Relaxed structures from a DFT study of gaseous LaCp2H; name: bis(cyclopentadienyl)hydridolanthanum

They can include metastable forms and fragments. An ion may have rearranged or come apart. Learned potentials proposed many of the starting structures.

The neutral form of LaCp2H (10 C, 11 H and 1 La atoms, singlet), relaxed in ωB97X-D3(BJ):
22
pbc="F F F"
La -0.744 -0.294 -0.345
C -1.444 -1.562 2.05
C -0.186 -2.119 1.697
C 0.791 -1.1 1.811
C 0.136 0.088 2.231
C -1.245 -0.202 2.387
H -2.398 -2.092 2.085
H 0.003 -3.16 1.427
H 1.862 -1.213 1.634
H 0.617 1.046 2.436
H -2.018 0.499 2.701
C -0.044 0.677 -2.874
C -0.096 1.816 -2.036
C 0.968 1.719 -1.103
C 1.688 0.526 -1.376
C 1.061 -0.12 -2.469
H -0.719 0.467 -3.706
H -0.829 2.62 -2.093
H 1.215 2.453 -0.333
H 2.581 0.181 -0.852
H 1.395 -1.046 -2.943
H -2.593 0.817 -0.331

The cation of LaCp2H (10 C, 11 H and 1 La atoms, charge +1, doublet), relaxed in ωB97X-D3(BJ):
22
pbc="F F F"
La -0.541 -0.556 -0.532
C -1.367 -1.656 1.816
C 0.013 -1.853 1.888
C 0.681 -0.592 1.919
C -0.274 0.437 1.857
C -1.656 -0.176 1.966
H -2.127 -2.437 1.883
H 0.513 -2.824 1.918
H 1.761 -0.454 1.992
H -0.069 1.5 1.994
H -2.157 0.064 2.925
C -0.088 0.699 -2.931
C -0.045 1.72 -1.947
C 1.098 1.498 -1.133
C 1.757 0.334 -1.61
C 1.02 -0.16 -2.722
H -0.821 0.615 -3.737
H -0.734 2.564 -1.867
H 1.44 2.139 -0.32
H 2.697 -0.072 -1.231
H 1.294 -1.016 -3.343
H -2.395 0.226 1.212

The anion of LaCp2H (10 C, 11 H and 1 La atoms, charge -1, doublet), relaxed in ωB97X-D3(BJ):
22
pbc="F F F"
La -0.754 -0.489 -0.44
C -1.393 -1.591 2.101
C -0.103 -2.098 1.804
C 0.807 -1.012 1.823
C 0.078 0.165 2.14
C -1.28 -0.196 2.319
H -2.317 -2.172 2.136
H 0.141 -3.139 1.584
H 1.881 -1.071 1.635
H 0.493 1.171 2.235
H -2.102 0.485 2.544
C 0.029 0.702 -2.9
C -0.133 1.783 -1.999
C 0.885 1.69 -1.018
C 1.687 0.558 -1.323
C 1.159 -0.05 -2.489
H -0.613 0.476 -3.753
H -0.927 2.53 -2.032
H 1.032 2.375 -0.18
H 2.559 0.219 -0.761
H 1.541 -0.949 -2.976
H -2.67 0.612 -0.45

The neutral form of LaCpH (5 C, 6 H and 1 La atoms, doublet), relaxed in ωB97X-D3(BJ):
12
pbc="F F F"
La -1.204 -1.466 0.683
C 1.132 -0.12 0.197
C 0.266 0.845 0.745
C -0.771 1.085 -0.184
C -0.541 0.261 -1.31
C 0.637 -0.486 -1.075
H 2.009 -0.527 0.681
H 0.369 1.302 1.718
H -1.58 1.793 -0.065
H -1.147 0.226 -2.207
H 1.095 -1.189 -1.758
H -0.264 -1.723 2.576

The cation of LaCpH (5 C, 6 H and 1 La atoms, charge +1, singlet), relaxed in ωB97X-D3(BJ):
12
pbc="F F F"
La 0.078 -1.37 1.431
C 0.915 0.621 -0.136
C 0.544 -0.425 -1.012
C -0.863 -0.583 -0.946
C -1.361 0.357 -0.018
C -0.262 1.094 0.488
H 1.914 0.999 0.019
H 1.217 -0.979 -1.654
H -1.455 -1.274 -1.531
H -2.403 0.511 0.233
H -0.317 1.91 1.197
H 1.994 -0.861 1.931

The anion of LaCpH (5 C, 6 H and 1 La atoms, charge -1, singlet), relaxed in ωB97X-D3(BJ):
12
pbc="F F F"
La -1.295 -1.467 0.643
C 1.139 -0.166 0.173
C 0.32 0.817 0.761
C -0.708 1.136 -0.154
C -0.522 0.342 -1.307
C 0.623 -0.461 -1.108
H 1.991 -0.64 0.642
H 0.437 1.224 1.755
H -1.504 1.849 0.006
H -1.155 0.338 -2.185
H 1.025 -1.182 -1.805
H -0.351 -1.79 2.579
